clean W(110), surface W atom (bonded to H and 10 W, and to N and C of the adsorbate; 0.1 Å above the adsorbate-free surface's top heavy atom) beside reacted Mo(NMe2)4 (split into C8H22MoN4 (on W) and 2 × H (on W)), adsorbed at a surface density of 0.88 × 10¹⁴ per cm² / RPBE ΔSCF on r²SCAN+rVV10 geometries (remark: its lab check passed, but had no case like this; other products may be lower) / core-level W 4f7/2 binding energy (from the Fermi level, calibrated to one measured line): 31.66 eV / core-level W 4f7/2 binding-energy shift (relative to the substrate's own line): 0.27 eV
orthorhombic Hf<sub>0.5</sub>Zr<sub>0.5</sub>O<sub>2</sub> MIM structure (W(001) electrodes, O excess of 6.0 atoms/nm²), W atom (bonded to 1 O at 2.09 Å and 10 W at 2.73 to 3.23 Å; bonded to the added O; 3.1 Å into the electrode from the electrode's outer plane that the polarization points towards) at interstitial O (3.0 Å into the electrode from the electrode's outer plane that the polarization points towards) in a stack / r²SCAN ΔSCF (remark: atoms' shifts narrowly missed their lab check; one small model of the interface; the stack has a lower, rebuilt form) / core-level W 4f7/2 binding energy (from the Fermi level, calibrated to one measured line): 31.31 eV / core-level W 4f binding-energy shift (relative to the mean line inside the electrode without the defect): 0.32 eV
metal-insulator-metal stack (monoclinic HfO<sub>2</sub>(010), W(110) electrodes, O excess of 5.6 atoms/nm²), W atom (bonded to 2 O at 2.08 to 2.09 Å and 9 W at 2.70 to 3.23 Å; bonded to the added O; in the electrode's outer plane) at interstitial O (1.5 Å into the monoclinic HfO2(010) from the electrode's outer plane) in a stack / r²SCAN ΔSCF (remark: atoms' shifts narrowly missed their lab check; one small model of the interface) / core-level W 4f7/2 binding energy (from the Fermi level, calibrated to one measured line): 31.35 eV / core-level W 4f binding-energy shift (relative to the mean line inside the electrode without the defect): 0.26 eV
OH-terminated amorphous SiO<sub>2</sub> (4.1 OH nm⁻²), W atom (in F4W; bonded to 4 F, and to 2 O of the surface) of the adsorbed product of the step O-H* + O-WF5* → (O)2WF4* + HF (earlier: WF6 binds at O-H and loses F as HF), adsorbed at a surface density of 0.69 × 10¹⁴ per cm² / HSE06 ΔSCF on r²SCAN+rVV10 geometries (remark: its lab check passed, but had no case like this; one small patch, and a learned potential made the glass; the surface is metastable, as it has a lower form; its calibration, in a metal, may not carry over; the product may have lower forms; less sure, as electrons probably drifted into a level that the hole pulls down; functionals disagree widely; less sure for a transition metal in a compound) / core-level W 4f7/2 binding energy (from the vacuum level of the adsorbate-free surface, calibrated to one measured line): 44.41 eV
clean Ru(0001), W atom (in F5W; bonded to 5 F, and to Ru of the surface) of the adsorbed product of the step WF6 → WF5* + F*, adsorbed at a surface density of 0.99 × 10¹⁴ per cm² / r²SCAN ΔSCF on r²SCAN+rVV10 geometries (remark: its lab check passed, but had no case like this; its calibration, in a metal, may not carry over; the product may have lower forms; less sure for a transition metal in a compound) / core-level W 4f7/2 binding energy (from the Fermi level, calibrated to one measured line): 33.65 eV
metal-insulator-metal stack (amorphous SiO<sub>2</sub>, W(110) electrodes, O excess of 1.8 atoms/nm²), W atom (bonded to 2 Si at 2.48 to 2.52 Å and 10 W at 2.67 to 3.15 Å; in the electrode's outer plane) in a stack / LAK ΔSCF on r²SCAN geometries (remark: atoms' shifts narrowly missed their lab check; one small model of the interface; the stack has a lower, rebuilt form) / core-level W 4f7/2 binding energy (from the Fermi level, calibrated to one measured line): 30.63 eV / core-level W 4f binding-energy shift (relative to the mean line inside the electrode): -0.55 eV
clean m-HfO<sub>2</sub>(001), W atom (in F5W; bonded to 5 F, and to O of the surface) of reacted WF6 (split into F5OW (with O from the slab, on Hf) and F (on Hf)), adsorbed at a surface density of 0.95 × 10¹⁴ per cm² / r²SCAN ΔSCF on r²SCAN+rVV10 geometries (remark: its lab check passed, but had no case like this; the surface is metastable, as it has a lower form; its calibration, in a metal, may not carry over; other products may be lower; less sure, as electrons probably drifted into a level that the hole pulls down; functionals disagree widely; less sure for a transition metal in a compound) / core-level W 4f7/2 binding energy (from the vacuum level of the adsorbate-free surface, calibrated to one measured line): 42.87 eV
β-Si3N4(0001) with 6.0 NH2 and 6.0 NH per nm², W atom (in Cl4W; bonded to 4 Cl, and to N of the surface) of the adsorbed product of the step N-H* + WCl5 → N-WCl4* + HCl, coverage 0.67 per nm² / HSE06 ΔSCF on r²SCAN+rVV10 geometries (remark: its lab check passed, but had no case like this; its calibration, in a metal, may not carry over; the product may have lower forms; about the mean of a spin-split line; less sure for a transition metal in a compound) / core-level W 4f7/2 binding energy (from the vacuum level of the adsorbate-free surface, calibrated to one measured line): 37.83 eV